Simulation summary

Task: estimate the PBEsol result for a Bi-for-S substitution (site 4 of 6) in Be2S6SeTeZn6 (space group Pm, No. 6) (1 in 12).
Answer: cell length a 6.634 Å, unit-cell edge length b 3.782 Å, c-axis lattice parameter 12.88 Å, ⟨d⟩ from the doped site to its 4 NNs 2.569 Å and relative change in mean atomic volume 2.833 %